DFT results

Q: What does HISS give for oxygen-vacancy–hydrogen complex near the interface of an amorphous HfO2 film on amorphous InGa3Zn2O8 (5.8 Å from interface 1 on the amorphous HfO2 side) (remark: one site in one model; a lower structure may be missing; the passivant doesn't stay bonded at the defect; not checked against measurements)?
A: The dissociation energy for release of a free H atom, E_F = E_VBM of a-InGa3Zn2O8 is 6.37 eV, the energy required to remove the H atom to a free atom, with the Fermi level at midgap of amorphous InGa3Zn2O8 is 4.47 eV and the dissociation energy for release of a free H atom, E_F = E_CBM of a-InGa3Zn2O8 is 2.56 eV.

Task: estimate the r²SCAN+rVV10 result for the O2 adsorption complex on Si0.5Ge0.5(100)-(2x1) at an chlorine coverage of one atom per dimer atom (0.82 intact molecules per nm²) (remark: not checked against measurements; one random arrangement of the alloy; at best metastable, as a reacted form is lower in r2SCAN+rVV10; a bond of the surface opens).
Answer: adsorption energy E_ads (negative = exothermic) -0.77 eV

Task: estimate the PBEsol ΔSCF on r²SCAN+rVV10 geometries result for a surface W atom (bonded to 10 W, and to 2 C and Ru of the adsorbate; 0.1 Å below the adsorbate-free surface's top heavy atom) beside intact adsorbed tricarbonyl(2,3-dimethylbutadiene)ruthenium on clean W(110) surface (coverage = 0.88/nm2) (remark: its lab check passed, but had no case like this; at best metastable, as a reacted form is lower).
Answer: tungsten 4f7/2 electron binding energy below the Fermi level after calibration against a single experimental peak 30.94 eV and W 4f7/2 binding energy shift relative to the substrate peak -0.45 eV

Task: estimate the ωB97M-V//r²SCAN+rVV10 result for the reaction Mo(CO)6 → MoC6O6(NH2)* (in which the surface's Si-N bond parts, with what it took from the surface in brackets) at a full inhibitor layer of pivalic acid (bound by tBuCOOH + NH2* → C5H9O2* + NH3; 3.4 per nm²), less one molecule per cell, on amorphous Si3N4 with surface densities of 4.3 NH2 and 4.3 NH per nm² (surface cell area 1.16 nm²) (remark: not checked against measurements; its edge-sharing tetrahedra may be unusually reactive; one patch of a glass that a learned potential made; the slab has a lower form).
Answer: apparent activation energy relative to the separated reactants 1.90 eV, activation energy E_a referenced to the adsorbed state 2.57 eV, E_TS(inhibited) − E_TS(uninhibited), each at its best site 0.74 eV and reaction energy to the adsorbed products, relative to the separated reactants 0.64 eV

Task: estimate the RPBE//r²SCAN+rVV10 result for the etch step *TiF2 + HF(g) → *TiF2-F + H (on 1 O) (HF splitting its H-F bond; once the site has reacted with 2 HF) on bare tetragonal SrTiO3(001), TiO2-ended (1.21 nm² cell) (remark: not checked against measurements; a barrierless path may exist; a lower path may exist; the reference surface relaxed to a lower form).
Answer: activation barrier from an intermediate 0.31 eV and E_TS relative to the separated reactants 0.02 eV

Q: What does DFT-HSE06 give for a C dangling bond (backed by three Si) near the interface of Al2O3 on 4H-SiC(0001) (1.0 Å into the 4H-SiC from interface 2, the C face, (000-1), of 4H-SiC against Al2O3) (remark: one site in one model; this method failed its lab check)?
A: The 0/-1 trap level above the valence band edge of 4H-SiC is 1.39 eV.

Task: estimate the optB88-vdW//r²SCAN+rVV10 result for the reaction O-H* + Ru(tmm)(CO)3 → O-Ru(CO)3(tmm·H)* (Ru(tmm)(CO)3 = tricarbonyl(trimethylenemethane)ruthenium) at a full inhibitor layer of trimethoxy(propyl)silane (bound by Si(nPr)(OMe)3 + H* → SiC5H13O2* + CH4O; 2.3 per nm²), less one molecule per cell, on hydroxylated (-111) surface of monoclinic ZrO2, with 4.5 bridging OH groups per nm² (surface cell area 1.33 nm²) (remark: not checked against measurements).
Answer: reaction energy to the adsorbed products, relative to the separated reactants -0.53 eV

Q: What does PBE0-D3(BJ) give for the gas-phase reaction SiH3Ph → SiH2 + C6H6 (remark: not checked against measurements)?
A: The enthalpy of activation at 298 K (one step) is 262.8 kJ/mol and the entropy change from reactants to transition state at 298 K and 1 bar, one step is 6 J/(mol K).

Task: estimate the TASK result for O-vacancy defect near the interface of an amorphous SiO2 film on amorphous InGaZnO4 (model #2) (2.3 Å from interface 1 on the amorphous InGaZnO4 side) (remark: one site in one model; one charge is only metastable; the glass itself may hold the carrier; the defect moves or rebonds away from this site; includes a wider rearrangement of the stack; an unsure charge correction; a lower structure may be missing; the same calculation in HSE06 missed its lab check).
Answer: Fermi level above the amorphous InGaZnO4 VBM at which charge states +2 and 0 have equal formation energy 2.64 eV

Q: What does ωB97M-V/C-PCM//B3LYP-D4 give for OH⁻ attack on a Si(NH2)3-N(CH3)SiH3 cluster representing SiCN with Si–N bond rupture in aqueous medium (associative pathway, 3 additional explicit waters, etchant concentration 1 mol/L) (remark: this method missed its lab check; the change with temperature is unreliable; ωB97M-V's Si-N barriers are far below those from measured etch rates)?
A: The log10(k_Eyring/s⁻¹) per bond at 80 °C with 1 mol/L etchant is -1.9.

Q: What does DFT-HSE06 give for an O interstitial (O_{i}) in wurtzite AlN (P63mc, No. 186) (charge-state-specific ground-state geometry) (remark: not checked against measurements)?
A: The lowest diagonal component of the elastic dipole tensor in its principal axes, for charge state -2 and a Fermi level at the valence band edge (positive if it swells the crystal) is 3.1 eV, the intermediate principal value of the elastic dipole tensor (positive = expansive) for charge state -2, Fermi level at the VBM is 20.8 eV and the elastic dipole tensor, max. principal value (q = -2, E_F at VBM, > 0 for expansion) is 20.8 eV.

Q: What does harmonic transition-state theory on r²SCAN+rVV10//rev-vdW-DF2 give for *CH2C(O)CHCCH → *CH2CCHCCH + *O on the Al/Ir-terminated IrAl(110) facet (remark: the same calculation in rev-vdW-DF2 missed its lab check on barriers)?
A: The log10 of the forward rate constant in s⁻¹ at 200 °C is -2.0, the log10 of the forward rate constant in s⁻¹ at 300 °C is 0.7, the log10 of the forward rate constant in s⁻¹ at 400 °C is 2.6 and the log₁₀(k_−1/s⁻¹), reverse step, per site with θ = 1 for each reacting adsorbate, T = 300 °C is 3.2.

Task: estimate the ωB97M-V//ωB97X-D3(BJ) result for gaseous Cu(OMe)2 (name: dimethoxocopper) (remark: not checked against measurements; a ground state's spin is unsure).
Answer: adiabatic IP 8.70 eV

Q: What does B2GP-PLYP-D3(BJ)//ωB97X-D3(BJ) give for the gas-phase dissociative ionization e⁻ + InMe2(AsH3) → InMe2 + AsH3⁺ + 2 e⁻ (remark: not checked against measurements)?
A: The thermochemical reaction threshold ΔE(0 K) is 9.87 eV.

Q: What does ωB97M-V/SMD//B3LYP-D4 with no outer waters and a literature proton hydration energy give for the aqueous deprotonation reaction [PbF(H2O)3]⁺ → [PbF(OH)(H2O)2] + H⁺ (remark: this method missed its lab check; the method's mean absolute error on like measurements is 4.1 log units)?
A: The acidity constant pK_a at 25 °C is 7.7 and the ΔG° of reaction at 25 °C is 43.7 kJ/mol.

Task: estimate the RPBE result for interstitial C in Cu (Fm-3m) (remark: not checked against measurements).
Answer: relative formation energy of C (most stable site = 0) 0.00 eV

Task: estimate the LAK on r²SCAN geometries result for an O atom (bonded to 3 Ga; 3.09 Å from the defect) at interstitial H (charge -1; as a hydroxyl; nearest metals Ga at 2.3 Å, Ga at 2.6 Å, Ga at 2.7 Å, In at 2.8 Å and Ga at 3.1 Å) in amorphous In-Ga oxide (In:Ga = 1:2) (remark: such values missed their lab check; a learned potential made the glass; metals trap two of the electrons, and in HSE06 such forms are almost never as stable as charge +1; includes a lasting rearrangement of the glass).
Answer: C_Q(¹⁷O) 3.83 MHz

Q: What does transition-state theory on rev-vdW-DF2//r²SCAN+rVV10 give for trichloro(cyclopentadienyl)hafnium adsorbed on TiN(111), with a full layer of O in the places of the next N, and H on one O in three (0.93 nm² cell, gas at 10 Pa) (remark: not checked against measurements)?
A: The log10 of the equilibrium fractional coverage of the molecular (non-dissociated) precursor state at 250 °C, ignoring its reactions is -6.9.

Q: What does transition-state theory on optB88-vdW//r²SCAN+rVV10 (no better than guessing on published processes) give for the initial uptake of tricarbonyl(trimethylenemethane)ruthenium after the inhibitor benzotriazole (100 Pa; a full layer wherever it stays) on Ru(0001) (bare) versus SiOCH, represented by methylated amorphous SiO2 with 2.8 Si–CH3 and 1.4 OH per nm² (P_prec = 10 Pa) (remark: r2SCAN+rVV10 missed its lab check on sticking probabilities; first steps on ideal surfaces, not a film's selectivity; one patch of a glass that a learned potential made; the limits are for a further step that takes 1 s or no time; the slab may have a lower form; this approach missed its lab check on selectivity; uptake on Ru(0001) is rough; uptake on SiOCH may be too low)?
A: The minimum log10 ratio of the uptake rate on Ru(0001) to that on SiOCH at 250 °C is 7.5, the minimum log10 ratio of the uptake rate on Ru(0001) to that on SiOCH at 350 °C is 7.0, the upper end of the range of log10(rate on Ru(0001) / rate on SiOCH) for uptake at 250 °C is 9.1 and the upper end of the range of log10(rate on Ru(0001) / rate on SiOCH) for uptake at 350 °C is 10.5.

Q: What does DFT-r2SCAN give for an In atom (bonded to 5 O; to 6 O without the defect; 2.58 Å from the defect) at an O vacancy holding one H (charge -1; as H on metal; the missing O was bonded to 3 In and 1 Ga; nearest metals Ga at 1.9 Å, In at 2.6 Å, In at 2.7 Å, In at 3.1 Å and Ga at 3.2 Å) in amorphous InGaZnO4 with a low mass density of 5.53 g cm⁻³ (remark: such values missed their lab check, which had only other elements; a learned potential made the glass; metals trap two of the electrons, and in HSE06 such forms are almost never as stable as charge +1; includes a lasting rearrangement of the glass)?
A: The quadrupole coupling constant C_Q of ¹¹⁵In is 239 MHz and the η_Q is 0.53.

Task: estimate the PBE0-D3(BJ)//ωB97X-D3(BJ) result for the gas-phase dissociative ionization e⁻ + AlH(SiMe3) → AlH + SiMe3⁺ + 2 e⁻ (remark: not checked against measurements).
Answer: thermochemical reaction threshold ΔE(0 K) 7.88 eV

Task: estimate the PBE0-D3(BJ)//ωB97X-D3(BJ) result for the reaction InH(g) + e⁻ → In⁺(g) + H⁻(g) + e⁻ (remark: not checked against measurements).
Answer: thermochemical reaction threshold ΔE(0 K) 7.60 eV

Q: What does RPBE on r²SCAN+rVV10 geometries give for a P4mm KNbO3(001) slab between two SrO-terminated SrNbO3(001) electrodes held at the same potential (17 cation layers, NbO2-terminated, cubic perovskite SrNbO3 strained to match the film, abrupt interfaces, single domain) (remark: the same calculation in r2SCAN+rVV10 missed its lab check; sensitive to the k-mesh; carriers spilled into the film in r2SCAN+rVV10, so barriers and fields reflect a pinned band edge, not the interface; rough, as the potential in the film isn't linear; includes any change in the interface's bonding)?
A: The n-type SBH difference between polarization states (away from minus toward the electrode) is -0.09 eV.

Task: estimate the transition-state theory on r²SCAN+rVV10 (no better than guessing on published processes) result for the initial uptake of isopropoxodimethylaluminium after the inhibitor acetylacetone (enol) (100 Pa; a layer with a one-molecule gap in each cell wherever it stays) on clean Cu(111) surface versus an a-SiO2 surface with 4.1 OH groups per nm² (P_prec = 10 Pa) (remark: this method missed its lab check on sticking probabilities; first steps on ideal surfaces, not a film's selectivity; one patch of a glass that a learned potential made; the limits are for a further step that takes 1 s or no time; the reference surface relaxed to a lower form; the slab has a lower form; this approach missed its lab check on selectivity; uptake on Cu(111) is rough; uptake on SiO2 may be too high).
Answer: minimum log10 ratio of the uptake rate on Cu(111) to that on SiO2 at 250 °C -6.7, minimum log10 ratio of the uptake rate on Cu(111) to that on SiO2 at 350 °C -8.6, upper end of the range of log10(rate on Cu(111) / rate on SiO2) for uptake at 250 °C 0.0 and upper end of the range of log10(rate on Cu(111) / rate on SiO2) for uptake at 350 °C 0.0

Q: What does rev-vdW-DF2 give for the hexagonal Ti5Si3(10-11) surface (P63/mcm, No. 193) (outer planes as cut: Ti/Si/Ti2/Si at depths of 0.0/0.1/0.7/1.2 Å) (remark: not checked against measurements)?
A: The WF is 3.89 eV.
Experiment gives Ti5Si3 (P63/mcm) a work function of 3.71 eV.

Q: What does PBE0-D3(BJ)//ωB97X-D3(BJ) give for the gas-phase reaction Mo(cyclo[CH2CHCHCHCHCHCH])(CO)2 + SiH3OH → MoH(cyclo[CH2CHCHCHCHCHCH])(OSiH3)(CO)2 (second reactant: a molecular model of a lone silanol, in its smallest model; surface modeled: silica) (remark: not checked against measurements)?
A: The enthalpy of reaction at 298 K is -62.8 kJ/mol.

Q: What does PBEsol on HSE06 geometries give for a gallium–phosphorus divacancy (V_{Ga}–V_{P}) in zinc blende GaP (F-43m, No. 216) (charge -1, spin 1/2, about Cs symmetry, nucleus: Ga with 4 P at 2.36 to 2.38 Å, 3.75 Å from the atom with the most spin, mean of 2 alike) (remark: this charge is never the stable one; the isotropic part lacks core polarization)?
A: The gallium-69 contact hyperfine constant is 42.2 MHz and the b(⁶⁹Ga) (axial hf term, A∥ = a + 2b) is 2.47 MHz.

Q: What does binary-encounter-Bethe (BEB) theory on Hartree-Fock orbitals with an ωB97M-V threshold give for gaseous HfCl2(NMe2)2 (name: dichlorobis(dimethylamido)hafnium) (remark: not checked against measurements; Hartree-Fock's electronic state may differ from DFT's)?
A: The total electron ionization cross section at 10 eV is 0.253 Å², the total electron ionization cross section at 12 eV is 0.825 Å², the total electron ionization cross section at 15 eV is 3.05 Å², the total electron ionization cross section at 20 eV is 8.50 Å², the total electron ionization cross section at 30 eV is 16.5 Å² and the total electron ionization cross section at 50 eV is 23.2 Å².

Q: What does HSE06 + Boltzmann transport with a constant mean free path give for tetragonal SrNi2As2 (I4/mmm, No. 139) (r2SCAN-optimized geometry) (remark: not checked against measurements)?
A: The transverse orbital magnetoresistance Δρ/ρ at Bλ = 100 T nm (averaged over three axes) is 1.1 %, the transverse orbital magnetoresistance Δρ/ρ at Bλ = 1000 T nm (averaged over three axes) is 31 %, the orbital Δρ/ρ (B ∥ I, three-axis average, Bℓ = 100 T nm) is 0.45 % and the orbital Δρ/ρ (B ∥ I, three-axis average, Bℓ = 1000 T nm) is 11 %.

Task: estimate the DFT-HSE06 result for Si on As's site in zinc-blende GaAs (F-43m).
Answer: nearest-neighbour Si–Ga distance, charge state 0 2.37 Å and distance of the Si atom from the lattice site, charge 0 0.01 Å

Q: What does transition-state theory on HSE06-D3(BJ)//r²SCAN+rVV10 give for the reaction Si-H* + MoO2Cl2 → Si-Cl* + MoHO2Cl (ligand's swap with surface hydrogen) on Si(100)-(2×1), with one H on each dimer atom (1.18 nm² cell) (remark: not checked against measurements)?
A: The log10 k_ads→TS (k in s⁻¹) at 300 °C is 4.0 and the log10 k_ads→TS (k in s⁻¹) at 400 °C is 5.2.

Q: What does r²SCAN+rVV10 give for the reaction Ru(dmbd)(CO)3 → Ru(dmbd)(CO)2* + CO* (Ru(dmbd)(CO)3 = tricarbonyl(2,3-dimethylbutadiene)ruthenium) at a full inhibitor layer of bis(dimethylamino)dimethylsilane (bound by SiMe2(NMe2)2 → SiC6H17N2* + ½ H2; 1.9 per nm²), less one molecule per cell, on clean Ru(0001) surface (surface cell area 1.57 nm²) (remark: not checked against measurements)?
A: The apparent activation energy relative to the separated reactants is -3.61 eV, the activation energy E_a referenced to the adsorbed state is 0.21 eV and the reaction energy to the adsorbed products, relative to the separated reactants is -3.82 eV.